Calculated properties

| compound | space group | system | method | remark | initial-state part of the Be 1s shift (relative to Be on Ga's site at charge -1) [eV] | final-state (screening) part of the Be 1s shift (relative to Be on Ga's site at charge -1) [eV] |
|---|---|---|---|---|---|---|
| wurtzite GaN | P63mc | Al on Ga's site next to interstitial Be, charge +2, atom: Be with 3 N at 1.67 to 1.68 Å, 1 Al at 2.24 Å and 5 Ga at 2.26 to 2.59 Å, part of the defect | r2SCAN ΔSCF | such values missed their lab check, which had only other elements; functionals differ on Be's initial-state shifts | 2.72 | -0.02 |